According to r²SCAN+rVV10, 1,2,4-triazole adsorbed on amorphous SiO2 with 4.1 Si-CH3 per nm² (coverage 0.69 per nm², intact) (remark: one small patch, and a learned potential made the glass) has a deformation energy of the surface of 0.09 eV, an adsorbate distortion energy of 0.01 eV, an interaction energy between the distorted adsorbate and distorted surface of -0.85 eV and a nonlocal dispersion contribution to the adsorption energy of -0.46 eV.

According to r²SCAN+rVV10, adsorbed CF₂ on 4H-SiC(0001):H with every surface Si site bearing one H (coverage 1.02 per nm², intact) (remark: at best metastable, as a reacted form is lower in r2SCAN+rVV10) has a deformation energy of the surface of 0.00 eV, an adsorbate distortion energy of 0.00 eV, an interaction energy between the distorted adsorbate and distorted surface of -0.12 eV, a nonlocal dispersion contribution to the adsorption energy of -0.09 eV, a change in zero-point vibrational energy on adsorption of 0.01 eV and a maximum adsorbate vibrational wavenumber (harmonic approximation) of 1207 cm⁻¹.

At the r²SCAN+rVV10 level, HF(ads) on β-Si₃N₄(10-10), surface termination 4.5 NH₂/nm² + 4.5 NH/nm² (coverage 0.76 per nm², intact) shows a deformation energy of the surface of 0.24 eV, an adsorbate distortion energy of 0.34 eV, an interaction energy between the distorted adsorbate and distorted surface of -1.45 eV, a nonlocal dispersion contribution to the adsorption energy of -0.08 eV, a change in zero-point vibrational energy on adsorption of 0.05 eV and a maximum adsorbate vibrational wavenumber (harmonic approximation) of 1894 cm⁻¹.

According to r²SCAN+rVV10, AlMeCl2 adsorbed on bare NiAl(110) (coverage 1.08 per nm², intact) has a deformation energy of the surface of 0.17 eV, an adsorbate distortion energy of 1.44 eV, an interaction energy between the distorted adsorbate and distorted surface of -3.27 eV and a nonlocal dispersion contribution to the adsorption energy of -0.41 eV.

According to r²SCAN+rVV10, AlCl3 adsorbed on zinc-blende ZnS(110), with one H2S for each top Zn, a third of them split into SH and H (coverage 0.82 per nm², intact) has a deformation energy of the surface of 0.28 eV, an adsorbate distortion energy of 0.52 eV, an interaction energy between the distorted adsorbate and distorted surface of -2.41 eV, a nonlocal dispersion contribution to the adsorption energy of -0.30 eV, a change in zero-point vibrational energy on adsorption of 0.02 eV and a maximum adsorbate vibrational wavenumber (harmonic approximation) of 567 cm⁻¹.

At the r²SCAN+rVV10 level, SiMe3Cl adsorbed on hydroxylated anatase TiO2(001), with 4.7 terminal OH per nm² (coverage 0.78 per nm², intact) (remark: the real surface's reconstruction is left out) shows a deformation energy of the surface of 0.02 eV, an adsorbate distortion energy of 0.03 eV, an interaction energy between the distorted adsorbate and distorted surface of -0.64 eV and a nonlocal dispersion contribution to the adsorption energy of -0.31 eV.

According to r²SCAN+rVV10, CF3 adsorbed on Si(100)-(2×1), with one H on each dimer atom (coverage 0.85 per nm², intact) (remark: at best metastable, as a reacted form is lower in r2SCAN+rVV10; a bond of the surface opens) has a deformation energy of the surface of 2.44 eV, an adsorbate distortion energy of 0.24 eV, an interaction energy between the distorted adsorbate and distorted surface of -3.52 eV, a nonlocal dispersion contribution to the adsorption energy of -0.18 eV, a change in zero-point vibrational energy on adsorption of 0.04 eV and a maximum adsorbate vibrational wavenumber (harmonic approximation) of 1145 cm⁻¹.

According to r²SCAN+rVV10, tricarbonyl(2,3-dimethylbutadiene)ruthenium adsorbed on bare RuAl(110) (coverage 1.00 per nm², intact) (remark: at best metastable, as a reacted form is lower in r2SCAN+rVV10) has a deformation energy of the surface of 0.43 eV, an adsorbate distortion energy of 3.83 eV, an interaction energy between the distorted adsorbate and distorted surface of -8.81 eV and a nonlocal dispersion contribution to the adsorption energy of -1.03 eV.